Simulation summary

ZrFeCoGa in F-43m, cubic by DFT-PBEsol (remark: without LO-TO splitting) → top zone-centre optical mode 247 cm^-1
IrZn$_{2}$Ge in P6$_{3}$/mmc, hexagonal by MACE-MPA-0 (machine-learned potential) (remark: without LO-TO splitting) → top zone-centre optical mode 229 cm^-1
mercurous fluoride (HgF) in I4/mmm, tetragonal, under 1.5 GPa by optPBE-vdW (remark: without LO-TO splitting) → top zone-centre optical mode 316 cm^-1
SnHfS$_{2}$Se$_{2}$, atomically thin sheet by DFT-PBEsol (remark: without LO-TO splitting) → top zone-centre optical mode 314 cm^-1
In$_{4}$Al$_{3}$P$_{6}$Sb in R3m, rhombohedral by vdW-DF2 (remark: without LO-TO splitting) → top zone-centre optical mode 410 cm^-1
In$_{3}$Au$_{2}$Co$_{2}$Sb$_{3}$ in P3m1, trigonal by PET-OMat-S (machine-learned potential) (remark: without LO-TO splitting) → top zone-centre optical mode 195 cm^-1
Ag12In3Sn in P4/mmm by DFT-PBEsol (remark: without LO-TO splitting) → top zone-centre optical mode 156 cm^-1
Au$_{3}$Sn in Pmmn, orthorhombic by DFT-HSE06 (remark: without LO-TO splitting) → top zone-centre optical mode 133 cm^-1
CaCuBi in Pnma, orthorhombic by DFT-PBEsol (remark: without LO-TO splitting) → top zone-centre optical mode 209 cm^-1
Ta$_{4}$VFe$_{3}$ in I4/mmm, tetragonal by MACE-MPA-0 (machine-learned potential) (remark: without LO-TO splitting) → top zone-centre optical mode 240 cm^-1
Zn2InSn2 in I4/mmm by DFT (LDA) (remark: without LO-TO splitting) → top zone-centre optical mode 179 cm^-1
TiNbRh$_{6}$Ga$_{4}$ in Cmmm, orthorhombic by PET-MAD-S 1.6 (machine-learned potential) (remark: without LO-TO splitting) → top zone-centre optical mode 253 cm^-1